Calculated properties

HSE06 at r2SCAN's lattice gives a Li dopant on an Al site adjacent to H in an interstitial position (Li_Al–H_i) in wurtzite AlN (P63mc, No. 186) (defect charge +1, Cs point symmetry) (remark: the ground state's spin is unsure) a bond length r(H–N) in the defect centre of 1.018 Å, a d(H···N) from the defect H to the closest acceptor it faces of 2.338 Å and a bond length r(Li–H) in the defect centre of 1.910 Å.